crystal	space group	case	theory	result
monoclinic ZnCd<sub>5</sub>S<sub>3</sub>Se<sub>3</sub>	Cm	neutral Cd vacancy (V<sub>Cd</sub>) (site 2 of 5), 24-atom supercell	HSE06	computed width of the largest electronic gap close to E<sub>F</sub> 1.296 eV; computed highest occupied to lowest unoccupied eigenvalue gap 0.000 eV; largest on-site spin moment 0.379 μB
orthorhombic Mo<sub>14</sub>NbTi	Cmmm	neutral Mo vacancy (V<sub>Mo</sub>) (site 1 of 6), pure-element reservoirs, 32-atom supercell	r2SCAN+D3(BJ)	energy of formation 4.09 eV
Ga4SnSb2Se	I-42m	Bi substituting for Sb, 1 in 10	HSE06	a-axis length 6.078 Å; lattice parameter c 12.19 Å; ⟨d⟩ from the doped site to its 4 NNs 2.711 Å; relative change in mean atomic volume 0.509 %
orthorhombic silver thioarsenate (Ag<sub>3</sub>AsS<sub>4</sub>)	Pmn2<sub>1</sub>	Nb dopant on an Ag site (Nb<sub>Ag</sub>) (site 2 of 2), 1 out of 12	r2SCAN	computed width of the largest electronic gap close to E<sub>F</sub> 0.476 eV; computed highest occupied to lowest unoccupied eigenvalue gap 0.302 eV
Cs2NaAsBr6	Fm-3m	neutral Br vacancy, 30-atom cell	PBEsol	net spin magnetic moment per cell 1 μB; largest on-site spin moment 0.469 μB
monoclinic Zr<sub>4</sub>GeP<sub>2</sub>	P2<sub>1</sub>/m	neutral H interstitial defect (H<sub>i</sub>), 28-atom supercell	optB88-vdW	DOS near E<sub>F</sub> (about ±0.4 eV) 0.471 states/eV per atom
hexagonal CoCsF<sub>3</sub>(11-20)	P6<sub>3</sub>/mmc	6.2 Å thin film	r2SCAN+rVV10	largest on-site spin moment 2.655 μB
orthorhombic AgIrGe<sub>2</sub>	Pmn2<sub>1</sub>	-	optB88-vdW	DOS near E<sub>F</sub> (about ±0.2 eV) 0.334 states/eV per atom